Simulation summary

| Formula | Symmetry | Theory | Partial DOS of Y 4d states at E_F per eV and Y atom | Partial DOS of Ir 5d states at E_F per eV and Ir atom | Partial DOS of Pd 4d states at E_F per eV and Pd atom | Partial DOS of Ge 4s states at E_F per eV and Ge atom | Partial DOS of Ge 4p states at E_F per eV and Ge atom |
|---|---|---|---|---|---|---|---|
| Pd₃IrY₂Ge₄ | #99 | r2SCAN | 0.69 | 0.40 | 0.32 | 0.041 | 0.40 |